Computed values

According to DFT-r2SCAN, Ti2BaAs2O [P4/mmm] has a Ba 5p electron count per atom (filled states) of 6.0, a Ba 5p-band center vs. E_F (occupied states) of -14.17 eV, a Ti 3d electron count per atom (filled states) of 2.6, a Ti 3d-band center vs. E_F (occupied states) of -2.77 eV, an As 4s electron count per atom (filled states) of 1.7 and an As 4s-band center vs. E_F (occupied states) of -10.86 eV.
According to DFT-r2SCAN, AlGa6 [P4/mmm] has a Ga 4s electron count per atom (filled states) of 1.2, a Ga 4s-band center vs. E_F (occupied states) of -5.64 eV, a Ga 4p electron count per atom (filled states) of 1.9, a Ga 4p-band center vs. E_F (occupied states) of -4.31 eV, an Al 3p electron count per atom (filled states) of 1.8 and an Al 3p-band center vs. E_F (occupied states) of -4.91 eV.
According to r2SCAN+rVV10, PtSrBaGe [R3m] has a Ba 5p electron count per atom (filled states) of 6.0, a Ba 5p-band center vs. E_F (occupied states) of -14.09 eV, a Pt 5d electron count per atom (filled states) of 9.2, a Pt 5d-band center vs. E_F (occupied states) of -3.31 eV, a Ge 4s electron count per atom (filled states) of 1.7 and a Ge 4s-band center vs. E_F (occupied states) of -8.47 eV.
According to DFT-r2SCAN, NbAu4Zn [P4/mmm] has a Nb 4d electron count per atom (filled states) of 4.3, a Nb 4d-band center vs. E_F (occupied states) of -2.43 eV, an Au 5d electron count per atom (filled states) of 9.7, an Au 5d-band center vs. E_F (occupied states) of -4.85 eV, a Zn 3d electron count per atom (filled states) of 10 and a Zn 3d-band center vs. E_F (occupied states) of -7.88 eV.